First-principles data

[DFT-PBEsol] In2TeS, sheet (remark: doubtful: it includes the strain energy of another functional's geometry): energy of mixing from InS and InTe as such sheets = 5.409 meV/atom